Simulation summary

| formula | symmetry | system | theory | result |
|---|---|---|---|---|
| diamond cubic Si | Fd-3m | B on Si's site next to a vacancy of Si, charge 0, spin 1/2, about Cs symmetry, nucleus: Si with 3 Si at 2.37 to 2.47 Å, 3.7 Å from the atom with the most spin, mean of 2 alike | hybrid DFT (HSE06) | net unpaired spin inside the atomic Voronoi polyhedron 0.036 electrons; PAW-sphere s spin population of the atom 0.005 electrons; p-projected spin magnetization within the atom's PAW sphere 0.007 electrons; d-orbital spin population in the atom's PAW sphere 0.002 electrons |
| 3C-SiC | F-43m | vacancy of C, 3C polytype, charge +1, spin 1/2, about Cs symmetry, nucleus: Si with 3 C at 1.86 to 1.90 Å, with the most spin | DD-PBE0 on HSE06 geometries | net unpaired spin inside the atomic Voronoi polyhedron 0.161 electrons |